First-principles data

## bare β-Si3N4(0001), surface Si atom (bonded to 3 N and H; 0.4 Å below the adsorbate-free surface's top heavy atom; one of 2 alike) beside reacted B2H6 (split into B2H5 (on N and Si) and H (on Si)), coverage 0.67 per nm²
r2SCAN on r2SCAN+rVV10 geometries results
remark: the surface is metastable, as it has a lower form; other products may be lower
Bader effective charge of silicon in the ground state: 2.97 e
Bader atomic charge q(Si) in the core-hole final state, hole charge counted: 2.75 e
initial-state Si 2p3/2 CLS range over like atoms (max − min): 0.14 eV

## an O vacancy holding one H in amorphous In2O3 (in cells of 150 atoms)
HSE06 results
remark: a learned potential made the glass; not checked against measurements
σ(ΔE) over sites per H for vacancy filling from H2(g), q_empty = 0, q_filled = +1, EF = E_CBM: 0.58 eV
σ(ΔE) over sites per H for vacancy filling from H2(g), q_empty = +2, q_filled = +1, EF = E_CBM: 0.27 eV

## SiH2I* → SiH2* + I* on the Sc/Si-terminated ScSi(010) surface (lattice constants c < a < b)
r2SCAN+rVV10//rev-vdW-DF2 results
remark: not checked against measurements; a bond is so stretched that an adsorbate may be little more than its pieces
energy of reaction with all species adsorbed separately: -0.85 eV

## clean monoclinic HfO2(001) surface, Al atom (in C4H10AlO; bonded to O and C, and to 2 O of the surface) of reacted AlMe2(OiPr) (split into C4H10AlO (on Hf and O) and CH3 (on Hf)), coverage 0.95 per nm²
HSE06 ΔSCF on r2SCAN+rVV10 geometries results
remark: not checked against measurements; the surface is metastable, as it has a lower form; other products may be lower
Al 2p3/2 core-level shift relative to Al bonded to O and 2 C in gas-phase AlMe2(OiPr): -0.25 eV